DFT results

With PET-MAD-S 1.6 (machine-learned potential), we obtain for Ni12AlP3 in P4/mmm (+1.6% biaxial strain in the (100) plane, other dimensions held) an E(ε) − E(0) of 7.470 meV atom⁻¹ and an average in-plane stress (tensile positive) of 6.858 GPa.

Calculations on AuPd2V in Cmcm, No. 63 with DFT-HSE06 (remark: not the ground state; doubtful) yield a formation enthalpy of -0.40 eV per atom.

Calculations on PbCuF6 in P-3, No. 147 with DFT-r2SCAN yield a total magnetic moment per atom of 0.15 μ_B/atom.

Calculations on GaHg2CuSe3S in Cm, No. 8 with DFT-r2SCAN yield a formation enthalpy of -0.40 eV per atom.

With optPBE-vdW, we obtain for AsS2 in C2/m, No. 12 (+2% strain along [010], no Poisson relaxation) an electron effective mass of 0.58 m_0.

Calculations on Ni2CoFe in I4/mmm, No. 139 (+2.4% biaxial strain parallel to (001)) with PET-OMat-S (machine-learned potential) yield an E(ε) − E(0) of 9.591 meV atom⁻¹ and an average in-plane stress (tensile positive) of 5.471 GPa.

With DFT-r2SCAN, we obtain for AgAuCl5 in C2/m, No. 12 (remark: doubtful: the cells may differ in a second way, such as a distortion that only some of them made, so their differences needn't come from the stated change) a crystal density of 4.033 g/cc.

With DFT-PBEsol, we obtain for MnP-type VS (uniaxial strain ∥ [100]: -0.8%) a density of states within about 0.2 eV of the Fermi energy of 0.897 states/eV per atom, an E(ε) − E(0) of 0.314 meV atom⁻¹ and an axial stress under uniaxial loading (tensile positive) of -0.963 GPa.

With AM05, we obtain for ordered ScSbSe1.5Te1.5 in Imm2, No. 44 (remark: doubtful: it includes the strain energy of another functional's geometry) a formation enthalpy of -0.61 eV per atom.

Calculations on VPd5 in Cmmm (-1.6% biaxial strain in the (100) plane) with DFT-PBEsol yield an average volume per atom of 14.0 Å³ per atom.

With r²SCAN0, we obtain for WSrBa2O6 in C2/m, No. 12 (+1.5% biaxial strain parallel to (010)) a calculated E_gap of 5.33 eV.

With DFT-r2SCAN, we obtain for GeSc2Te4 in I-4m2, No. 119 an electron effective mass of 0.44 m_0.

With CHGNet 0.3.0 (machine-learned potential), we obtain for ordered LaZnAl0.75In0.25 in Pm, No. 6 (uniaxial strain ∥ [100]: -2.25%) an average volume per atom of 23.8 Å³ per atom.

Calculations on Sc2Mn4SiGeC2 in Amm2 with r²SCAN+rVV10 yield a formation enthalpy of -0.47 eV per atom.

Calculations on dolomite-type Mg0.5Cd0.5CO3 with DFT-r2SCAN yield a calculated direct gap Eg,dir of 5.219 eV.

Calculations on TiCr2Ag2Se6 in P-31m, No. 162 with rMS-RPBEl yield a maximum site-projected spin moment of 3.011 μB.